First-principles data

## Bi₁₂RuO₂₀ (I23), 99Ru nuclear gamma resonance (NGR) spectrum
DFT (r2SCAN) results
isomer shift (IS) at the Ru site relative to Ru metal: -0.21 mm/s
ruthenium nuclear quadrupole coupling e²Qq: 0.00 mm/s